According to Stillinger-Weber (force field), Hg2SeTe (P3m1) (+3% uniaxial strain along [11-20]) has an energy relative to the unstrained cell of 3.829 meV/atom and a uniaxial stress, positive in tension of 1.315 GPa.
At the DFT (r2SCAN) level, Ge4 Si2 Ta3 (C222) (uniaxial [001] strain of +2%, laterally clamped) (remark: doubtful) shows an energy relative to the unstrained cell of 8.098 meV/atom.
At the DFT (r2SCAN) level, In2GaAlN4 (indium gallium aluminum nitride) (Pm) ((010) in-plane biaxial strain of +3%) shows an energy relative to the unstrained cell of 24.07 meV/atom and a mean in-plane stress, positive in tension of 9.658 GPa.
According to PET-OMat-S (machine-learned potential), Ge2 Si1 Sn1 (P31m) ((0001) in-plane biaxial strain of +3%) has an energy relative to the unstrained cell of 17.94 meV/atom and a mean in-plane stress, positive in tension of 3.497 GPa.
According to GFN1-xTB (tight binding), C1 N1 Ti1 V1 (R3m) (ε_[0001] = +2.4%, uniaxial) has an energy relative to the unstrained cell of 3.892 meV/atom and a uniaxial stress, positive in tension of 6.309 GPa.
According to DFT-LDA, As1 Ga1 In1 Sb1 (P3m1) (+3% shear, axes [0001] and [1-100]) has an energy relative to the unstrained cell of 1.867 meV/atom and a shear stress of 0.721 GPa.
According to SevenNet-0 (machine-learned potential), La2FeAlO6 (lanthanum iron aluminum oxide) (R-3) (ε_[0001] = -4.5%, uniaxial) has an energy relative to the unstrained cell of 18.18 meV/atom and a uniaxial stress, positive in tension of -11.01 GPa.
According to DFT (r2SCAN), trigonal Te (P3121) (-0.75% uniaxial strain along [11-20]) has an energy relative to the unstrained cell of 0.094 meV/atom and a uniaxial stress, positive in tension of -0.096 GPa.
At the r2SCAN+D3(BJ) level, Ge1 S3 Se1 Sn1 (P3m1) ((0001) in-plane biaxial strain of -4.5%) shows an energy relative to the unstrained cell of 52.87 meV/atom and a mean in-plane stress, positive in tension of -9.110 GPa.
At the CHGNet 0.3.0 (machine-learned potential) level, 8H-SiC (P63mc) (+1.5% biaxial strain in the (0001) plane) shows an energy relative to the unstrained cell of 4.704 meV/atom and a mean in-plane stress, positive in tension of 4.851 GPa.
According to DFT-LDA, Ni5Al3 (Cmmm) (-1% biaxial strain in the (001) plane) has an energy relative to the unstrained cell of 2.314 meV/atom and a mean in-plane stress, positive in tension of -3.320 GPa.
According to rigid-ion Morse (force field), MgZnO2 (magnesium zinc oxide) (Cm) (ε_[100] = +2%, uniaxial) has an energy relative to the unstrained cell of 1.329 meV/atom and a uniaxial stress, positive in tension of 1.814 GPa.
At the PET-MAD-S 1.6 (machine-learned potential) level, TaNb3Si3Ge (Pm) (-1.2% uniaxial strain along [001]) (remark: doubtful: it relaxed to a cell whose proportions differ from the given one's by over 8%) shows an energy relative to the unstrained cell of 1.219 meV/atom and a uniaxial stress, positive in tension of -1.678 GPa.
At the SevenNet-l3i5 (machine-learned potential) level, LiBaAs (P-6m2) (+1.2% biaxial strain in the (0001) plane) shows an energy relative to the unstrained cell of 1.881 meV/atom and a mean in-plane stress, positive in tension of 0.885 GPa.
At the DFT (PBE) level, Al1 As1 Ga1 Sb1 (R3m) ((0001) in-plane biaxial strain of +3%) (remark: doubtful: it includes the strain energy of another functional's geometry) shows an energy relative to the unstrained cell of 2.329 meV/atom.
According to PET-OMAD-S (machine-learned potential), ZrTiSi4 (zirconium titanium silicide) (F222) (+2.4% biaxial strain parallel to (001), zero out-of-plane strain) has an energy relative to the unstrained cell of 14.44 meV/atom and a mean in-plane stress, positive in tension of 6.037 GPa.
At the DFT-LDA level, 1T-HfSe2 (P-3m1) ((0001) in-plane biaxial strain of -1.5%) shows an energy relative to the unstrained cell of 5.209 meV/atom and a mean in-plane stress, positive in tension of -1.986 GPa.
At the SevenNet-0 (machine-learned potential) level, a freestanding sheet of Ga1 In3 S1 Se3 (isotropic in-plane strain of +1.2%) shows an energy relative to the unstrained cell of 1.976 meV/atom and a mean in-plane stress, positive in tension of 0.758 N/m.
According to EAM (force field), CoPt2Ni (Pmmm) (-3% biaxial strain in the (001) plane) has an energy relative to the unstrained cell of 19.75 meV/atom and a mean in-plane stress, positive in tension of -8.171 GPa.
According to GFN1-xTB (tight binding), CuAu-type InGaP2 (ε_[110] = -0.75%, uniaxial) has an energy relative to the unstrained cell of 0.256 meV/atom and a uniaxial stress, positive in tension of -0.451 GPa.
According to optB88-vdW, WMoS4 (tungsten molybdenum sulfide) (P-6m2) (ε_[0001] = +3.6%, uniaxial) has an energy relative to the unstrained cell of 3.091 meV/atom and a uniaxial stress, positive in tension of 1.324 GPa.
According to DFT (PBEsol), Rh2O3(III)-type In2O3 (+1.5% shear, axes [100] and [001]) has an energy relative to the unstrained cell of 0.634 meV/atom and a shear stress of 1.105 GPa.
At the PET-MAD-S 1.6 (machine-learned potential) level, Zr2Ti3N5 (zirconium titanium nitride) (R-3m) (+4.5% shear, axes [0001] and [1-100]) shows an energy relative to the unstrained cell of 12.29 meV/atom and a shear stress of 8.352 GPa.
At the MACE-MPA-0 (machine-learned potential) level, Hf7ZrN8 (hafnium zirconium nitride) (P-6m2) ((10-10) in-plane biaxial strain of -1%) shows an energy relative to the unstrained cell of 4.144 meV/atom and a mean in-plane stress, positive in tension of -5.765 GPa.